Simulation summary

solid SiBr4, molecular crystal, space group Pa-3, 8 formula units per primitive cell by r2SCAN-D4//rev-vdW-DF2 (remark: the same calculation in rev-vdW-DF2 missed its lab check on differences between like compounds; melting and decomposition are ignored) → log10(p_vap/Pa) at -50 °C 2.1, log10(p_vap/Pa) at 0 °C 4.2, log10(p_vap/Pa) at 25 °C 4.9, log10(p_vap/Pa) at 50 °C 5.6, temperature giving 1 Torr saturation vapor pressure over the solid 224 K
solid Cd(Me)2, crystal of discrete molecules packed in P21/c, 4 f.u. in the primitive cell by PBE0-D4//rev-vdW-DF2 (remark: the same calculation in rev-vdW-DF2 missed its lab check on differences between like compounds; melting and decomposition are ignored; this method overstates metal-organics' vapor pressures, on average over tenfold) → log10(p_vap/Pa) at -100 °C -1.9, log10(p_vap/Pa) at -50 °C 1.5, log10(p_vap/Pa) at 0 °C 3.6, log10(p_vap/Pa) at 25 °C 4.4, temperature giving 1 Torr saturation vapor pressure over the solid 236 K
solid Al2(C7H13N2)2(Me)4 (C7H13N2 has SMILES CC(C)[N-]C1=NCCC1), crystal of discrete molecules packed in P21/c, 2 f.u. in the primitive cell by rev-vdW-DF2 (remark: this method missed its lab check on differences between like compounds; melting and decomposition are ignored; this method overstates metal-organics' vapor pressures, on average over tenfold; this functional's sublimation energies depend on the pseudopotentials) → log10(p_vap/Pa) at 25 °C -2.3, log10(p_vap/Pa) at 50 °C -0.7, log10(p_vap/Pa) at 100 °C 1.9, log10(p_vap/Pa) at 150 °C 3.8, temperature giving 1 Torr saturation vapor pressure over the solid 379 K
Si₂I₆ in solid form, molecular solid, space group: Pnma, formula units per primitive cell: 4 by r2SCAN+rVV10//rev-vdW-DF2 (remark: the same calculation in rev-vdW-DF2 missed its lab check on differences between like compounds; melting and decomposition are ignored) → log10(p_vap/Pa) at 25 °C -2.9, log10(p_vap/Pa) at 150 °C 2.4, log10(p_vap/Pa) at 200 °C 3.7, log10(p_vap/Pa) at 250 °C 4.7, temperature giving 1 Torr saturation vapor pressure over the solid 415 K
solid Ga2(NHtBu)2Cl4, molecular crystal, space group P21/c, 2 formula units per primitive cell by PBE0-D4//rev-vdW-DF2 (remark: the same calculation in rev-vdW-DF2 missed its lab check on differences between like compounds; melting and decomposition are ignored; this method overstates metal-organics' vapor pressures, on average over tenfold; a very soft mode may overstate the entropy and pressure) → log10(p_vap/Pa) at 25 °C -2.9, log10(p_vap/Pa) at 100 °C 1.0, log10(p_vap/Pa) at 150 °C 2.9, log10(p_vap/Pa) at 200 °C 4.3, temperature giving 1 Torr saturation vapor pressure over the solid 401 K
W₄Cl₁₆S₄ in solid form, crystal of discrete molecules packed in P21/c, 2 f.u. in the primitive cell by r2SCAN-D4//rev-vdW-DF2 (remark: the same calculation in rev-vdW-DF2 missed its lab check on differences between like compounds; melting and decomposition are ignored) → log10(p_vap/Pa) at 0 °C 1.4, log10(p_vap/Pa) at 25 °C 2.5, log10(p_vap/Pa) at 50 °C 3.5, log10(p_vap/Pa) at 100 °C 5.0, temperature giving 1 Torr saturation vapor pressure over the solid 289 K
solid Ce(C5HMe4)3 (C5HMe4 has SMILES Cc1c(C)c(C)[cH-]c1C), crystal of discrete molecules packed in R3̄, 2 f.u. in the primitive cell by r2SCAN-D4//rev-vdW-DF2 (remark: the same calculation in rev-vdW-DF2 missed its lab check on differences between like compounds; melting and decomposition are ignored; this method overstates metal-organics' vapor pressures, on average over tenfold) → log10(p_vap/Pa) at 25 °C -5.6, log10(p_vap/Pa) at 200 °C 2.8, log10(p_vap/Pa) at 250 °C 4.2, log10(p_vap/Pa) at 300 °C 5.3, temperature giving 1 Torr saturation vapor pressure over the solid 450 K
solid C8H18Ge2 (SMILES [CH3][Ge]([CH3])([CH3])[C]#[C][Ge]([CH3])([CH3])[CH3]), molecular crystal, space group P21/c, 2 formula units per primitive cell, hypothetical packing copied from the Si analogue by r2SCAN-D4//rev-vdW-DF2 (remark: the same calculation in rev-vdW-DF2 missed its lab check on differences between like compounds; melting and decomposition are ignored; a very soft mode may overstate the entropy and pressure) → log10(p_vap/Pa) at -50 °C 0.0, log10(p_vap/Pa) at 0 °C 3.0, log10(p_vap/Pa) at 25 °C 4.2, log10(p_vap/Pa) at 50 °C 5.1, temperature giving 1 Torr saturation vapor pressure over the solid 256 K
solid Al(tmeda)H3, chain structure, space group P21/c, 4 formula units per primitive cell by r2SCAN-D4//rev-vdW-DF2 (remark: the same calculation in rev-vdW-DF2 missed its lab check on differences between like compounds; melting and decomposition are ignored; this method overstates metal-organics' vapor pressures, on average over tenfold) → log10(p_vap/Pa) at 25 °C -2.1, log10(p_vap/Pa) at 75 °C 0.5, log10(p_vap/Pa) at 125 °C 2.6, log10(p_vap/Pa) at 175 °C 4.1, temperature giving 1 Torr saturation vapor pressure over the solid 386 K
solid Cu3(C5HF6N2)3 (C5HF6N2 has SMILES FC(F)(F)c1cc(C(F)(F)F)[n-]n1), crystal of discrete molecules packed in P1̄, 2 f.u. in the primitive cell by PBE0-D4//rev-vdW-DF2 (remark: the same calculation in rev-vdW-DF2 missed its lab check on differences between like compounds; melting and decomposition are ignored; this method overstates metal-organics' vapor pressures, on average over tenfold; a very soft mode may overstate the entropy and pressure) → log10(p_vap/Pa) at 25 °C -4.9, log10(p_vap/Pa) at 100 °C 0.1, log10(p_vap/Pa) at 150 °C 2.4, log10(p_vap/Pa) at 200 °C 4.2, temperature giving 1 Torr saturation vapor pressure over the solid 417 K
solid Cr(C6H6)(CO)3, molecular crystal, space group P21/m, 2 formula units per primitive cell by rev-vdW-DF2 (remark: this method missed its lab check on differences between like compounds; melting and decomposition are ignored; this method overstates metal-organics' vapor pressures, on average over tenfold; this functional's sublimation energies depend on the pseudopotentials) → log10(p_vap/Pa) at 25 °C -1.5, log10(p_vap/Pa) at 50 °C -0.2, log10(p_vap/Pa) at 100 °C 1.8, log10(p_vap/Pa) at 150 °C 3.4, temperature giving 1 Torr saturation vapor pressure over the solid 382 K
solid Ga(py)I3, crystal of discrete molecules packed in P1̄, 2 f.u. in the primitive cell by r2SCAN-D4//rev-vdW-DF2 (remark: the same calculation in rev-vdW-DF2 missed its lab check on differences between like compounds; melting and decomposition are ignored; this method overstates metal-organics' vapor pressures, on average over tenfold; a very soft mode may overstate the entropy and pressure) → log10(p_vap/Pa) at 25 °C -2.5, log10(p_vap/Pa) at 125 °C 2.1, log10(p_vap/Pa) at 175 °C 3.6, log10(p_vap/Pa) at 225 °C 4.7, temperature giving 1 Torr saturation vapor pressure over the solid 400 K
solid Al2(C2H7N2)2(Me)4 (C2H7N2 has SMILES CN(C)[NH-]), molecular solid of P1̄ symmetry, primitive cell containing 1 formula unit, packing assumed from the corresponding gallium compound by r2SCAN-D4//rev-vdW-DF2 (remark: the same calculation in rev-vdW-DF2 missed its lab check on differences between like compounds; melting and decomposition are ignored; this method overstates metal-organics' vapor pressures, on average over tenfold; a very soft mode may overstate the entropy and pressure) → log10(p_vap/Pa) at 25 °C 1.1, log10(p_vap/Pa) at 75 °C 3.4, log10(p_vap/Pa) at 125 °C 5.2, temperature giving 1 Torr saturation vapor pressure over the solid 318 K
Ti(C₅H₅)Cl₃ in solid form, crystal of discrete molecules packed in P21/m, 2 f.u. in the primitive cell by r2SCAN-D4//rev-vdW-DF2 (remark: the same calculation in rev-vdW-DF2 missed its lab check on differences between like compounds; melting and decomposition are ignored; this method overstates metal-organics' vapor pressures, on average over tenfold; a very soft mode may overstate the entropy and pressure) → log10(p_vap/Pa) at 25 °C 1.4, log10(p_vap/Pa) at 50 °C 2.4, log10(p_vap/Pa) at 100 °C 4.0, log10(p_vap/Pa) at 150 °C 5.1, temperature giving 1 Torr saturation vapor pressure over the solid 315 K
Ta₂Br₁₀ in solid form, crystal of discrete molecules packed in C2/m, 3 f.u. in the primitive cell by PBE0-D4//rev-vdW-DF2 (remark: the same calculation in rev-vdW-DF2 missed its lab check on differences between like compounds; melting and decomposition are ignored) → log10(p_vap/Pa) at 25 °C -1.6, log10(p_vap/Pa) at 75 °C 0.8, log10(p_vap/Pa) at 125 °C 2.6, log10(p_vap/Pa) at 175 °C 4.0, temperature giving 1 Torr saturation vapor pressure over the solid 384 K
solid Ag(C10H10F7O2)(PEt3) (C10H10F7O2 has SMILES CC(C)(C)C(=O)C=C([O-])C(F)(F)C(F)(F)C(F)(F)F), molecular crystal, space group Pbcn, 8 formula units per primitive cell by PBE0-D4//rev-vdW-DF2 (remark: the same calculation in rev-vdW-DF2 missed its lab check on differences between like compounds; melting and decomposition are ignored; this method overstates metal-organics' vapor pressures, on average over tenfold; a very soft mode may overstate the entropy and pressure) → log10(p_vap/Pa) at 25 °C -2.0, log10(p_vap/Pa) at 100 °C 2.3, log10(p_vap/Pa) at 150 °C 4.3, log10(p_vap/Pa) at 200 °C 5.8, temperature giving 1 Torr saturation vapor pressure over the solid 370 K
Yb(C₅H₅)₃ in solid form, molecular P212121 phase with a 4-formula-unit primitive cell by r2SCAN+rVV10//rev-vdW-DF2 (remark: the same calculation in rev-vdW-DF2 missed its lab check on differences between like compounds; melting and decomposition are ignored) → log10(p_vap/Pa) at 25 °C -5.7, log10(p_vap/Pa) at 125 °C -0.3, log10(p_vap/Pa) at 175 °C 1.4, log10(p_vap/Pa) at 225 °C 2.8, temperature giving 1 Torr saturation vapor pressure over the solid 473 K
solid Ni(C12H28NP2SeTe)2 (C12H28NP2SeTe has SMILES CC(C)P(=[Se])(N=P([Te-])(C(C)C)C(C)C)C(C)C), molecular crystal, space group P-1, 1 formula unit per primitive cell by PBE0-D4//rev-vdW-DF2 (remark: the same calculation in rev-vdW-DF2 missed its lab check on differences between like compounds; melting and decomposition are ignored; this method overstates metal-organics' vapor pressures, on average over tenfold; a very soft mode may overstate the entropy and pressure) → log10(p_vap/Pa) at 25 °C -12.9, log10(p_vap/Pa) at 300 °C 3.1, log10(p_vap/Pa) at 350 °C 4.4, log10(p_vap/Pa) at 400 °C 5.6, temperature giving 1 Torr saturation vapor pressure over the solid 543 K
solid Al2(C2H6NO)2(Et)4 (C2H6NO has SMILES NCC[O-]), crystal of discrete molecules packed in P21/c, 2 f.u. in the primitive cell by r2SCAN+rVV10//rev-vdW-DF2 (remark: the same calculation in rev-vdW-DF2 missed its lab check on differences between like compounds; melting and decomposition are ignored) → log10(p_vap/Pa) at 25 °C -9.0, log10(p_vap/Pa) at 150 °C -0.9, log10(p_vap/Pa) at 200 °C 1.2, log10(p_vap/Pa) at 250 °C 2.8, temperature giving 1 Torr saturation vapor pressure over the solid 501 K
solid Si3O2Cl8 (SMILES Cl[Si](Cl)(Cl)O[Si](Cl)(Cl)O[Si](Cl)(Cl)Cl), molecular solid, space group: Pnma, formula units per primitive cell: 4 by r2SCAN+rVV10//rev-vdW-DF2 (remark: the same calculation in rev-vdW-DF2 missed its lab check on differences between like compounds; melting and decomposition are ignored; a very soft mode may overstate the entropy and pressure) → log10(p_vap/Pa) at 0 °C -0.3, log10(p_vap/Pa) at 25 °C 1.1, log10(p_vap/Pa) at 50 °C 2.3, log10(p_vap/Pa) at 100 °C 4.2, temperature giving 1 Torr saturation vapor pressure over the solid 319 K
AsCl₃ in solid form, molecular P212121 phase with a 4-formula-unit primitive cell by r2SCAN-D4//rev-vdW-DF2 (remark: the same calculation in rev-vdW-DF2 missed its lab check on differences between like compounds; melting and decomposition are ignored) → log10(p_vap/Pa) at -75 °C 0.9, log10(p_vap/Pa) at -25 °C 3.5, log10(p_vap/Pa) at 25 °C 5.2, temperature giving 1 Torr saturation vapor pressure over the solid 219 K
solid Ni(S2CNEt2)2, molecular crystal, space group P21/c, 2 formula units per primitive cell by rev-vdW-DF2 (remark: this method missed its lab check on differences between like compounds; melting and decomposition are ignored; this method overstates metal-organics' vapor pressures, on average over tenfold; this functional's sublimation energies depend on the pseudopotentials) → log10(p_vap/Pa) at 25 °C -10.4, log10(p_vap/Pa) at 225 °C 0.9, log10(p_vap/Pa) at 275 °C 2.4, log10(p_vap/Pa) at 325 °C 3.7, temperature giving 1 Torr saturation vapor pressure over the solid 538 K
solid Zn(C9H16NO2)2 (C9H16NO2 has SMILES COCCCN=C(C)C=C(C)[O-]), crystal of discrete molecules packed in P2/c, 2 f.u. in the primitive cell by r2SCAN-D4//rev-vdW-DF2 (remark: the same calculation in rev-vdW-DF2 missed its lab check on differences between like compounds; melting and decomposition are ignored; this method overstates metal-organics' vapor pressures, on average over tenfold; a very soft mode may overstate the entropy and pressure) → log10(p_vap/Pa) at 25 °C -5.1, log10(p_vap/Pa) at 125 °C 1.7, log10(p_vap/Pa) at 175 °C 3.9, log10(p_vap/Pa) at 225 °C 5.7, temperature giving 1 Torr saturation vapor pressure over the solid 408 K
solid B3N3H3Br3 (SMILES BrB1NB(Br)NB(Br)N1), molecular crystal, space group Pnma, 4 formula units per primitive cell by r2SCAN-D4//rev-vdW-DF2 (remark: the same calculation in rev-vdW-DF2 missed its lab check on differences between like compounds; melting and decomposition are ignored) → log10(p_vap/Pa) at 25 °C 0.6, log10(p_vap/Pa) at 50 °C 1.7, log10(p_vap/Pa) at 100 °C 3.4, log10(p_vap/Pa) at 150 °C 4.7, temperature giving 1 Torr saturation vapor pressure over the solid 334 K
solid W(C3H6N2)(CO)5 (C3H6N2 has SMILES [C-]1=[NH+]CCN1), crystal of discrete molecules packed in P1̄, 2 f.u. in the primitive cell by rev-vdW-DF2 (remark: this method missed its lab check on differences between like compounds; melting and decomposition are ignored; this method overstates metal-organics' vapor pressures, on average over tenfold; a very soft mode may overstate the entropy and pressure; this functional's sublimation energies depend on the pseudopotentials) → log10(p_vap/Pa) at 25 °C -2.6, log10(p_vap/Pa) at 75 °C 0.2, log10(p_vap/Pa) at 125 °C 2.4, log10(p_vap/Pa) at 175 °C 4.0, temperature giving 1 Torr saturation vapor pressure over the solid 392 K
solid Sn(C5H8NS2)(Me)2Cl (C5H8NS2 has SMILES S=C([S-])N1CCCC1), molecular crystal, space group P-1, 2 formula units per primitive cell by rev-vdW-DF2 (remark: this method missed its lab check on differences between like compounds; melting and decomposition are ignored; this method overstates metal-organics' vapor pressures, on average over tenfold; this functional's sublimation energies depend on the pseudopotentials) → log10(p_vap/Pa) at 25 °C -4.2, log10(p_vap/Pa) at 100 °C 0.1, log10(p_vap/Pa) at 150 °C 2.1, log10(p_vap/Pa) at 200 °C 3.6, temperature giving 1 Torr saturation vapor pressure over the solid 425 K
solid Zn(tmeda)Cl2, crystal of discrete molecules packed in P21/c, 4 f.u. in the primitive cell by PBE0-D4//rev-vdW-DF2 (remark: the same calculation in rev-vdW-DF2 missed its lab check on differences between like compounds; melting and decomposition are ignored; this method overstates metal-organics' vapor pressures, on average over tenfold) → log10(p_vap/Pa) at 25 °C -4.2, log10(p_vap/Pa) at 150 °C 1.6, log10(p_vap/Pa) at 200 °C 3.0, log10(p_vap/Pa) at 250 °C 4.2, temperature giving 1 Torr saturation vapor pressure over the solid 440 K
solid Ni(C6H14NO)2 (C6H14NO has SMILES CN(C)C(C)(C)C[O-]), molecular crystal of Pbca symmetry, primitive cell containing 4 formula units by r2SCAN+rVV10//rev-vdW-DF2 (remark: the same calculation in rev-vdW-DF2 missed its lab check on differences between like compounds; melting and decomposition are ignored) → log10(p_vap/Pa) at 25 °C -6.6, log10(p_vap/Pa) at 125 °C -0.8, log10(p_vap/Pa) at 175 °C 1.1, log10(p_vap/Pa) at 225 °C 2.6, temperature giving 1 Torr saturation vapor pressure over the solid 482 K
solid Ga3(NMe2)3H6, crystal of discrete molecules packed in P21/c, 4 f.u. in the primitive cell by rev-vdW-DF2 (remark: this method missed its lab check on differences between like compounds; melting and decomposition are ignored; this method overstates metal-organics' vapor pressures, on average over tenfold; this functional's sublimation energies depend on the pseudopotentials) → log10(p_vap/Pa) at 25 °C -0.5, log10(p_vap/Pa) at 75 °C 1.7, log10(p_vap/Pa) at 125 °C 3.3, temperature giving 1 Torr saturation vapor pressure over the solid 360 K
HgCl₂ in solid form, molecular solid, space group: Pnma, formula units per primitive cell: 4 by PBE0-D4//rev-vdW-DF2 (remark: the same calculation in rev-vdW-DF2 missed its lab check on differences between like compounds; melting and decomposition are ignored) → log10(p_vap/Pa) at 25 °C -1.1, log10(p_vap/Pa) at 50 °C 0.0, log10(p_vap/Pa) at 100 °C 1.7, log10(p_vap/Pa) at 150 °C 3.0, temperature giving 1 Torr saturation vapor pressure over the solid 388 K
solid Rh2(C11H19N2)4 (C11H19N2 has SMILES CC(C)(C)c1cc(C(C)(C)C)[n-]n1), crystal of discrete molecules packed in C2/c, 2 f.u. in the primitive cell by r2SCAN-D4//rev-vdW-DF2 (remark: the same calculation in rev-vdW-DF2 missed its lab check on differences between like compounds; melting and decomposition are ignored; this method overstates metal-organics' vapor pressures, on average over tenfold) → log10(p_vap/Pa) at 25 °C -8.4, log10(p_vap/Pa) at 250 °C 3.1, log10(p_vap/Pa) at 300 °C 4.4, log10(p_vap/Pa) at 350 °C 5.5, temperature giving 1 Torr saturation vapor pressure over the solid 492 K
Mn(CO)₄(NO) in solid form, crystal of discrete molecules packed in C2/c, 2 f.u. in the primitive cell by rev-vdW-DF2 (remark: this method missed its lab check on differences between like compounds; melting and decomposition are ignored; this method overstates metal-organics' vapor pressures, on average over tenfold; the crystal's bond lengths may be wrong, to judge by measurements; this functional's sublimation energies depend on the pseudopotentials) → log10(p_vap/Pa) at -125 °C -3.2, log10(p_vap/Pa) at -75 °C 1.5, log10(p_vap/Pa) at -25 °C 4.3, log10(p_vap/Pa) at 25 °C 6.1, temperature giving 1 Torr saturation vapor pressure over the solid 208 K